First-principles data

## dissociation of cyclic CH(SiI)CHCHCHCH* into (Cp)* + SiI* on Si-terminated TaSi2(10-12)
r2SCAN+rVV10//rev-vdW-DF2 results
remark: not checked against measurements
reaction energy relative to isolated adsorbed species, without coadsorbate interactions: -0.11 eV

## reaction Ru(MeCp)* → Ru* + (MeCp)* on Ru(0001)
r2SCAN+rVV10//rev-vdW-DF2 results
remark: this method puts whole depositions too far uphill
reaction energy relative to isolated adsorbed species, without coadsorbate interactions: 0.01 eV

## amorphous SiO2 with 4.1 OH per nm², reaction O-H* + MoO2Br2 → O-MoOBr2(OH)*, 1.45 nm² cell
optB88-vdW//r2SCAN+rVV10 results
remark: not checked against measurements; one patch of a glass that a learned potential made; the slab has a lower form
ΔE_rxn (separated reactants → adsorbed products): -0.39 eV

## decomposition Al(CH3)I2* → Al(CH3)I* + I* over Al-terminated γ-TiAl(110)
rev-vdW-DF2 results
remark: this method puts whole depositions too far uphill
reaction energy relative to isolated adsorbed species, without coadsorbate interactions: 0.00 eV